Simulation summary

HfNi2Si2 (I4/mmm, no. 139) (r2SCAN-optimized geometry) was studied in DFT-PBEsol, where its product ρλ of resistivity and mean free path (constant mean free path, along a) equals 11.7 ×10⁻¹⁶ Ω m², its product ρλ of resistivity and mean free path (constant mean free path, along c) equals 7.19 ×10⁻¹⁶ Ω m² and its product ρλ of resistivity and mean free path (constant mean free path, from the conductivity's mean over directions) equals 9.68 ×10⁻¹⁶ Ω m².
Within LAK, L21 Rh2CuSn (remark: not checked against measurements) is found to have a product ρλ of resistivity and mean free path (constant mean free path) of 13.4 ×10⁻¹⁶ Ω m².
Within LAK, ReGa3 (P42/mnm, no. 136) (r2SCAN-optimized geometry) is found to have a product ρλ of resistivity and mean free path (constant mean free path, along a) of 33.0 ×10⁻¹⁶ Ω m², a product ρλ of resistivity and mean free path (constant mean free path, along c) of 28.9 ×10⁻¹⁶ Ω m² and a product ρλ of resistivity and mean free path (constant mean free path, from the conductivity's mean over directions) of 31.5 ×10⁻¹⁶ Ω m².
Within LAK, KCu4As2 (R-3m, no. 166) (r2SCAN-optimized geometry) is found to have a product ρλ of resistivity and mean free path (constant mean free path, along a) of 14.2 ×10⁻¹⁶ Ω m², a product ρλ of resistivity and mean free path (constant mean free path, along c) of 2130 ×10⁻¹⁶ Ω m² and a product ρλ of resistivity and mean free path (constant mean free path, from the conductivity's mean over directions) of 21.3 ×10⁻¹⁶ Ω m².
orthorhombic Ni3Sb (with b the longer of the a and b axes) was studied in DFT-r2SCAN (remark: not checked against measurements), where its product ρλ of resistivity and mean free path (constant mean free path, along a) equals 6.82 ×10⁻¹⁶ Ω m², its product ρλ of resistivity and mean free path (constant mean free path, along b) equals 11.4 ×10⁻¹⁶ Ω m², its product ρλ of resistivity and mean free path (constant mean free path, along c) equals 8.75 ×10⁻¹⁶ Ω m² and its product ρλ of resistivity and mean free path (constant mean free path, averaged over directions) equals 8.61 ×10⁻¹⁶ Ω m².
Zr6PtSb2 (P-62m) (r2SCAN structure) was studied in r2SCAN+SOC, where its product ρλ of resistivity and mean free path (constant mean free path, along a) equals 56.7 ×10⁻¹⁶ Ω m², its product ρλ of resistivity and mean free path (constant mean free path, along c) equals 7.69 ×10⁻¹⁶ Ω m² and its product ρλ of resistivity and mean free path (constant mean free path, from the conductivity's mean over directions) equals 18.2 ×10⁻¹⁶ Ω m².
Within DFT-PBEsol, AuGa2 (Fm-3m, no. 225) (r2SCAN-optimized geometry) is found to have a product ρλ of resistivity and mean free path (constant mean free path) of 10.3 ×10⁻¹⁶ Ω m².
YRhGa (Pnma) (r2SCAN structure, axes b < a < c) was studied in r2SCAN+SOC, where its product ρλ of resistivity and mean free path (constant mean free path, along a) equals 16.3 ×10⁻¹⁶ Ω m², its product ρλ of resistivity and mean free path (constant mean free path, along b) equals 9.65 ×10⁻¹⁶ Ω m², its product ρλ of resistivity and mean free path (constant mean free path, along c) equals 52.9 ×10⁻¹⁶ Ω m² and its product ρλ of resistivity and mean free path (constant mean free path, from the conductivity's mean over directions) equals 16.3 ×10⁻¹⁶ Ω m².
MgNiGe (Pnma, no. 62) was studied in TASK (remark: not checked against measurements), where its product ρλ of resistivity and mean free path (constant mean free path, along a) equals 24.7 ×10⁻¹⁶ Ω m², its product ρλ of resistivity and mean free path (constant mean free path, along b) equals 9.60 ×10⁻¹⁶ Ω m², its product ρλ of resistivity and mean free path (constant mean free path, along c) equals 14.9 ×10⁻¹⁶ Ω m² and its product ρλ of resistivity and mean free path (constant mean free path, averaged over directions) equals 14.2 ×10⁻¹⁶ Ω m².
Within DFT-HSE06, B2 YRh (Pm-3m) (r2SCAN structure) is found to have a product ρλ of resistivity and mean free path (constant mean free path) of 14.9 ×10⁻¹⁶ Ω m².
Within RPBE, L12 CuAu3 (remark: not checked against measurements) is found to have a product ρλ of resistivity and mean free path (constant mean free path) of 10.3 ×10⁻¹⁶ Ω m².
Within DFT-r2SCAN, NaTl-type LiZn (r2SCAN-optimized geometry) is found to have a product ρλ of resistivity and mean free path (constant mean free path) of 8.48 ×10⁻¹⁶ Ω m².